When rhombohedral YIr₃Sn₂ (R3m, #160) is calculated with r²SCAN, the crystal density is 12.69 g/cc, the cohesion energy is 5.77 eV per atom and the N(EF) is 0.531 per eV per atom.

We ran r²SCAN on LiLa2CoO6 (R-3) and found that its calculated band gap is 0.29 eV.

We ran HSE06 on Cs2TiTeS2 (Cmcm) and found that its calculated direct gap Eg^dir is 1.84 eV and its calculated fundamental gap including spin–orbit effects is 1.80 eV.

When trigonal Ag₇AuF₄ (P3m1, #156) is calculated with r²SCAN, the net magnetic moment μ is 0.00 μ_B/atom.